| Compound | Symmetry | Case | Functional | Remark | Result |
|---|---|---|---|---|---|
| diffusion of the pair of substitutional C and a vacancy on Si sites along the Σ11 (113)[1-10] symmetric tilt grain boundary in fluorite NiSi2 | - | - | PBEsol | not checked against measurements; the defect's lowest form includes an antisite, and might come apart | migration barrier along [1-10] 1.75 eV; migration barrier along [33-2] 3.00 eV; migration barrier along the easiest direction, referenced to bulk 0.31 eV; migration barrier in the easiest direction minus the bulk's, plus the segregation energy -1.27 eV |
| cubic Y2O3 | Ia-3 | F on O's site next to Hf on Y's site, charge -2, spin 1, on the Y site with 6 O at a mean 2.28 Å, about C1 symmetry, nucleus: Y with 5 O at 2.23 to 2.38 Å, with the most spin | PBEsol on HSE06 geometries | hardly checked against measurements for such a metal; the orbital term is left out, and may be large; the isotropic part lacks core polarization | ⁸⁹Y isotropic hyperfine coupling constant -19.9 MHz; ⁸⁹Y dipolar hyperfine coupling constant T (A∥ = A_iso + 2T) -1.92 MHz |
| SiO2 with an underlying Si3N4 layer | - | N atom (bonded to 3 Si at 1.71 to 1.75 Å; 2.8 Å from the defect's centre; 6.4 Å into the amorphous Si3N4 from the other interface) at an N vacancy (charge +1; 6.2 Å into the amorphous Si3N4 from the interface) in a stack | HSE06 ΔSCF | atoms' shifts narrowly missed their lab check; one small model of the interface | N 1s chemical shift from the average binding energy in the bulk-like region of the amorphous Si3N4 in the absence of the defect 0.55 eV |
| clean (111) surface of Cu2O | - | S atom (in CH3O3S; bonded to 3 O and C; accepting an H bond from O) of reacted MeSO3H (split into CH3O3S (on Cu) and H (on O)), coverage 0.81 per nm² | r²SCAN+rVV10 | another termination may be more stable; the surface is metastable, as it has a lower form; includes a rearrangement of the slab; other products may be lower | smallest bond length d(S–O) 1.45 Å; longest S-O bond distance 1.50 Å; d_S-C 1.76 Å; hydrogen-bond distance to the H of the donor O–H group 2.58 Å; vertical offset Δz from the highest non-H atom of the pre-adsorption surface 2.1 Å |